formula, symmetry, method, result
trigonal CoSbAsO₆, P3̄1c, r2SCAN+U, rms vibrational amplitude of cobalt in the c direction at 298 K 0.077 Å; u_rms of Co perpendicular to c at 298 K 0.071 Å; rms vibrational amplitude of antimony in the c direction at 298 K 0.069 Å; u_rms of Sb perpendicular to c at 298 K 0.052 Å; rms vibrational amplitude of arsenic in the c direction at 298 K 0.063 Å; u_rms of As perpendicular to c at 298 K 0.053 Å
rhombohedral Ge₂TeSe, R3m, r2SCAN+rVV10, rms vibrational amplitude of germanium in the c direction at 298 K 0.130 Å; u_rms of Ge perpendicular to c at 298 K 0.122 Å; rms vibrational amplitude of tellurium in the c direction at 298 K 0.145 Å; u_rms of Te perpendicular to c at 298 K 0.104 Å; rms vibrational amplitude of selenium in the c direction at 298 K 0.133 Å; u_rms of Se perpendicular to c at 298 K 0.121 Å
BaSrO2, R-3m, DFT (r2SCAN), rms vibrational amplitude of barium in the c direction at 298 K 0.092 Å; u_rms of Ba perpendicular to c at 298 K 0.088 Å; rms vibrational amplitude of strontium in the c direction at 298 K 0.082 Å; u_rms of Sr perpendicular to c at 298 K 0.086 Å; rms vibrational amplitude of oxygen in the c direction at 298 K 0.100 Å; u_rms of O perpendicular to c at 298 K 0.100 Å
monoclinic CaInF₅, C2/c, DFT (r2SCAN), rms displacement of Ca along the a axis at 298 K 0.090 Å; root-mean-square displacement of calcium atoms along b at 298 K 0.095 Å; rms vibrational amplitude of calcium in the c direction at 298 K 0.108 Å; rms displacement of In along the a axis at 298 K 0.083 Å; root-mean-square displacement of indium atoms along b at 298 K 0.089 Å; rms vibrational amplitude of indium in the c direction at 298 K 0.084 Å
trigonal CaZn₂N₂, P3̄m1, DFT (r2SCAN), rms vibrational amplitude of calcium in the c direction at 298 K 0.078 Å; u_rms of Ca perpendicular to c at 298 K 0.071 Å; rms vibrational amplitude of zinc in the c direction at 298 K 0.078 Å; u_rms of Zn perpendicular to c at 298 K 0.076 Å; rms vibrational amplitude of nitrogen in the c direction at 298 K 0.080 Å; u_rms of N perpendicular to c at 298 K 0.068 Å
orthorhombic CH₅FO₄PSc, P2₁2₁2₁, r2SCAN+rVV10, rms displacement of O along the a axis at 298 K 0.139 Å; root-mean-square displacement of oxygen atoms along b at 298 K 0.129 Å; rms vibrational amplitude of oxygen in the c direction at 298 K 0.123 Å; rms displacement of F along the a axis at 298 K 0.083 Å; root-mean-square displacement of fluorine atoms along b at 298 K 0.148 Å; rms vibrational amplitude of fluorine in the c direction at 298 K 0.120 Å
tetragonal NiCoMnF₆, P4₂nm, r2SCAN+U, rms vibrational amplitude of nickel in the c direction at 298 K 0.073 Å; u_rms of Ni perpendicular to c at 298 K 0.081 Å; rms vibrational amplitude of cobalt in the c direction at 298 K 0.073 Å; u_rms of Co perpendicular to c at 298 K 0.085 Å; rms vibrational amplitude of manganese in the c direction at 298 K 0.078 Å; u_rms of Mn perpendicular to c at 298 K 0.092 Å
Zn2Al2S5, P21, DFT (r2SCAN), rms displacement of Zn along the a axis at 298 K 0.109 Å; root-mean-square displacement of zinc atoms along b at 298 K 0.107 Å; rms vibrational amplitude of zinc in the c direction at 298 K 0.108 Å; rms displacement of Al along the a axis at 298 K 0.093 Å; root-mean-square displacement of aluminum atoms along b at 298 K 0.094 Å; rms vibrational amplitude of aluminum in the c direction at 298 K 0.092 Å
trigonal SrAlGeH, P3m1, DFT (r2SCAN), rms vibrational amplitude of hydrogen in the c direction at 298 K 0.138 Å; u_rms of H perpendicular to c at 298 K 0.156 Å
tetragonal Pb₂ZrTiO₆, P4mm, DFT (r2SCAN), rms vibrational amplitude of lead in the c direction at 298 K 0.088 Å; u_rms of Pb perpendicular to c at 298 K 0.125 Å; rms vibrational amplitude of zirconium in the c direction at 298 K 0.070 Å; u_rms of Zr perpendicular to c at 298 K 0.063 Å; rms vibrational amplitude of titanium in the c direction at 298 K 0.081 Å; u_rms of Ti perpendicular to c at 298 K 0.067 Å
monoclinic KFeSe₂, C2/c, r2SCAN+rVV10, rms displacement of K along the a axis at 298 K 0.175 Å; root-mean-square displacement of potassium atoms along b at 298 K 0.165 Å; rms vibrational amplitude of potassium in the c direction at 298 K 0.163 Å; rms displacement of Fe along the a axis at 298 K 0.125 Å; root-mean-square displacement of iron atoms along b at 298 K 0.132 Å; rms vibrational amplitude of iron in the c direction at 298 K 0.101 Å
monoclinic NaGeO(AsO₄), C2/c, DFT (r2SCAN), rms displacement of As along the a axis at 298 K 0.061 Å; root-mean-square displacement of arsenic atoms along b at 298 K 0.058 Å; rms vibrational amplitude of arsenic in the c direction at 298 K 0.061 Å; rms displacement of O along the a axis at 298 K 0.081 Å; root-mean-square displacement of oxygen atoms along b at 298 K 0.081 Å; rms vibrational amplitude of oxygen in the c direction at 298 K 0.082 Å
In3O3N, R-3m, DFT (r2SCAN), rms vibrational amplitude of indium in the c direction at 298 K 0.067 Å; u_rms of In perpendicular to c at 298 K 0.070 Å; rms vibrational amplitude of oxygen in the c direction at 298 K 0.079 Å; u_rms of O perpendicular to c at 298 K 0.077 Å; rms vibrational amplitude of nitrogen in the c direction at 298 K 0.068 Å; u_rms of N perpendicular to c at 298 K 0.075 Å
tetragonal CuNiFeF₆, P4₂nm, r2SCAN+U, rms vibrational amplitude of fluorine in the c direction at 298 K 0.103 Å; u_rms of F perpendicular to c at 298 K 0.116 Å
monoclinic CoMnSc₂O₆, P2₁/c, r2SCAN+U, rms displacement of Co along the a axis at 298 K 0.066 Å; root-mean-square displacement of cobalt atoms along b at 298 K 0.060 Å; rms vibrational amplitude of cobalt in the c direction at 298 K 0.064 Å; rms displacement of Mn along the a axis at 298 K 0.054 Å; root-mean-square displacement of manganese atoms along b at 298 K 0.053 Å; rms vibrational amplitude of manganese in the c direction at 298 K 0.057 Å
orthorhombic MgB₇, Imma, DFT (r2SCAN), rms displacement of Mg along the a axis at 298 K 0.146 Å; root-mean-square displacement of magnesium atoms along b at 298 K 0.093 Å; rms vibrational amplitude of magnesium in the c direction at 298 K 0.082 Å; rms displacement of B along the a axis at 298 K 0.056 Å; root-mean-square displacement of boron atoms along b at 298 K 0.059 Å; rms vibrational amplitude of boron in the c direction at 298 K 0.057 Å
rhombohedral CaMn(BO₃)₂, R3̄, r2SCAN+U, rms vibrational amplitude of oxygen in the c direction at 298 K 0.090 Å; u_rms of O perpendicular to c at 298 K 0.070 Å
tetragonal Ag₂CdO₄, I4₁/amd, DFT (r2SCAN), rms vibrational amplitude of silver in the c direction at 298 K 0.104 Å; u_rms of Ag perpendicular to c at 298 K 0.099 Å; rms vibrational amplitude of cadmium in the c direction at 298 K 0.107 Å; u_rms of Cd perpendicular to c at 298 K 0.121 Å; rms vibrational amplitude of oxygen in the c direction at 298 K 0.127 Å; u_rms of O perpendicular to c at 298 K 0.109 Å
rhombohedral Sr₂NCl, R3̄m, DFT (r2SCAN), rms vibrational amplitude of strontium in the c direction at 298 K 0.089 Å; u_rms of Sr perpendicular to c at 298 K 0.089 Å; rms vibrational amplitude of nitrogen in the c direction at 298 K 0.103 Å; u_rms of N perpendicular to c at 298 K 0.093 Å; rms vibrational amplitude of chlorine in the c direction at 298 K 0.102 Å; u_rms of Cl perpendicular to c at 298 K 0.118 Å
Fe2Co3Ge, P-3m1, DFT (r2SCAN), rms vibrational amplitude of iron in the c direction at 298 K 0.061 Å; u_rms of Fe perpendicular to c at 298 K 0.060 Å; rms vibrational amplitude of cobalt in the c direction at 298 K 0.062 Å; u_rms of Co perpendicular to c at 298 K 0.062 Å; rms vibrational amplitude of germanium in the c direction at 298 K 0.064 Å; u_rms of Ge perpendicular to c at 298 K 0.063 Å
monoclinic YZrO₃, C2, DFT (r2SCAN), rms displacement of O along the a axis at 298 K 0.074 Å; root-mean-square displacement of oxygen atoms along b at 298 K 0.074 Å; rms vibrational amplitude of oxygen in the c direction at 298 K 0.075 Å
tetragonal Sr₂MnTiO₆, P4/mmm, r2SCAN+U, rms vibrational amplitude of strontium in the c direction at 298 K 0.075 Å; u_rms of Sr perpendicular to c at 298 K 0.074 Å; rms vibrational amplitude of manganese in the c direction at 298 K 0.056 Å; u_rms of Mn perpendicular to c at 298 K 0.048 Å; rms vibrational amplitude of titanium in the c direction at 298 K 0.053 Å; u_rms of Ti perpendicular to c at 298 K 0.058 Å
rhombohedral BaGe₇P₁₂, R3̄, DFT (r2SCAN), rms vibrational amplitude of barium in the c direction at 298 K 0.110 Å; u_rms of Ba perpendicular to c at 298 K 0.162 Å; rms vibrational amplitude of germanium in the c direction at 298 K 0.091 Å; u_rms of Ge perpendicular to c at 298 K 0.083 Å; rms vibrational amplitude of phosphorus in the c direction at 298 K 0.093 Å; u_rms of P perpendicular to c at 298 K 0.086 Å
trigonal Ag₂Sc₂ZrS₆, P3̄1m, DFT (r2SCAN), rms vibrational amplitude of sulfur in the c direction at 298 K 0.098 Å; u_rms of S perpendicular to c at 298 K 0.091 Å
orthorhombic BaSrSi, Pnma, DFT (r2SCAN), rms displacement of Ba along the a axis at 298 K 0.156 Å; root-mean-square displacement of barium atoms along b at 298 K 0.121 Å; rms vibrational amplitude of barium in the c direction at 298 K 0.121 Å; rms displacement of Sr along the a axis at 298 K 0.133 Å; root-mean-square displacement of strontium atoms along b at 298 K 0.164 Å; rms vibrational amplitude of strontium in the c direction at 298 K 0.144 Å
InGeIrO6, P-31c, DFT (r2SCAN), rms vibrational amplitude of oxygen in the c direction at 298 K 0.075 Å; u_rms of O perpendicular to c at 298 K 0.070 Å
hexagonal Dy₃CoGaSe₇, P6₃, DFT (r2SCAN), rms vibrational amplitude of selenium in the c direction at 298 K 0.094 Å; u_rms of Se perpendicular to c at 298 K 0.095 Å
orthorhombic MoPO₄, Cmcm, r2SCAN+U, rms displacement of O along the a axis at 298 K 0.081 Å; root-mean-square displacement of oxygen atoms along b at 298 K 0.081 Å; rms vibrational amplitude of oxygen in the c direction at 298 K 0.079 Å
orthorhombic NiSi₂, Cmce, DFT (r2SCAN), rms displacement of Ni along the a axis at 298 K 0.062 Å; root-mean-square displacement of nickel atoms along b at 298 K 0.071 Å; rms vibrational amplitude of nickel in the c direction at 298 K 0.071 Å; rms displacement of Si along the a axis at 298 K 0.072 Å; root-mean-square displacement of silicon atoms along b at 298 K 0.071 Å; rms vibrational amplitude of silicon in the c direction at 298 K 0.070 Å
Fe3(BO3)2, Pnnm, r2SCAN+U, rms displacement of Fe along the a axis at 298 K 0.083 Å; root-mean-square displacement of iron atoms along b at 298 K 0.074 Å; rms vibrational amplitude of iron in the c direction at 298 K 0.079 Å; rms displacement of B along the a axis at 298 K 0.068 Å; root-mean-square displacement of boron atoms along b at 298 K 0.075 Å; rms vibrational amplitude of boron in the c direction at 298 K 0.076 Å
orthorhombic BaMgO₂, Cmcm, DFT (r2SCAN), rms displacement of Ba along the a axis at 298 K 0.076 Å; root-mean-square displacement of barium atoms along b at 298 K 0.084 Å; rms vibrational amplitude of barium in the c direction at 298 K 0.101 Å; rms displacement of Mg along the a axis at 298 K 0.080 Å; root-mean-square displacement of magnesium atoms along b at 298 K 0.073 Å; rms vibrational amplitude of magnesium in the c direction at 298 K 0.074 Å
tetragonal MgZnGeO₄, P4₁22, DFT (r2SCAN), rms vibrational amplitude of oxygen in the c direction at 298 K 0.069 Å; u_rms of O perpendicular to c at 298 K 0.069 Å